DFT results

GaInAs2 at −1.2% strain
functional: VASP (HSE06, coarse mesh)
radiative coefficient B: 1.30 10⁻¹⁰ cm³/s
log10 of the direct electron Auger coefficient Cn: -29.50 cm⁶/s
log10 of the direct hole Auger coefficient Cp: -27.73 cm⁶/s
height of the lowest X or L valley: 0.557 eV

(201)-oriented La2Pd2Pb surface (space group P4/mbm)
functional: PET-MAD (on structures that it relaxed, not DFT)
barrier to splitting gaseous N2 by a learned potential, which relaxed the structures: 0.50 eV
barrier to splitting adsorbed N2 by a learned potential, which relaxed the structures: 1.00 eV

0.5-micrometre layer of Al3GaAs3P containing 1 × 10¹⁵ dopant atoms per cubic centimetre
functional: VASP (mBJ)
breakdown voltage: 29.4 V
electrons' ionisation threshold: 3.35 eV
electrons' drift velocity at breakdown: 0.575 10⁷ cm/s

LiCl·H2O (space group Pmma)
functional: r²SCAN
formation energy: -1.5 eV per atom
experimental value: LiCl(H2O) (tetragonal): formation enthalpy -712.3 kJ/mol (298 K)

Hf/AlN (14 ML)/GaN at −2.4% strain with In in channel plane 2
functional: our DFT code (PBE)
remark: planes in order from the GaN
sheet density: 35.4 10¹²/cm²
least buckling of a nitride plane: 0.61 Å
depth of the electron gas: 3.73 Å
subband splitting: 1.09 eV

Li2BaO2 (space group I4/mcm)
functional: evGW0 from r²SCAN
least direct gap by evGW0: 5.52 eV

2H-SiC (thickness 20 µm, doping 4e15 cm⁻³)
functional: Quantum ESPRESSO (PBE)
breakdown voltage: 1650 V
peak field at breakdown: 1.53 MV/cm
field at which electrons ionise 10⁴ times per cm: 1.75 MV/cm

Sn in Al24Ga21B3N48
functional: our DFT code (r²SCAN, Freysoldt)
(+/−) depth: -0.277 eV
correlation energy U: 0.656 eV
optical ionisation energy: 0.492 eV